Calculated properties

rev-vdW-DF2 predicts that Al/Sc-terminated Al3Sc(111) with adsorbed AlH2(CH3) (remark: some starts fell apart, so it may be short-lived) has a shortest bond from adsorbate Al to surface Al of 2.66 Å, a shortest bond from adsorbate Al to surface Sc of 2.69 Å, a shortest bond from adsorbate H to surface Sc of 2.05 Å, a shortest bond from adsorbate H to surface Al of 1.86 Å, a Al-C bond length within the adsorbate of 1.95 Å and a C-H bond length within the adsorbate of 1.10 Å.
r²SCAN predicts that Cu_Si in sinoite (Si2N2O) (global-minimum configuration found for each charge state) (remark: the supercell may bias an open shell's anisotropy; not checked against measurements) has a slope of the formation energy with tensile biaxial strain in the (001) plane (charge -1, Fermi level at the valence band top) of -131 meV/% and a slope of the formation energy with tensile strain under uniaxial stress along [100] (charge -1, Fermi level at the valence band top) of -84 meV/%.